First-principles data

According to DFT (r2SCAN), SrCdB8O14 in Pm has a bulk modulus B0 of 142 GPa.
At the DFT (r2SCAN) level, VB2 (vanadium diboride) in I4_1/amd shows an E_form of -0.76 eV per atom. In experiments on VB2 (hexagonal, P6/mmm), the formation enthalpy is -203.9 kJ/mol, or -0.7044 eV/atom.
At the r²SCAN+rVV10 level, Cs2HgSe2 in Pbam shows a bulk modulus B0 of 16 GPa.
At the DD-r²SCANH with spin-orbit coupling level, Tl2WO4 (thallium tungstate) in P-3m1 shows a computed electronic band gap of 4.94 eV.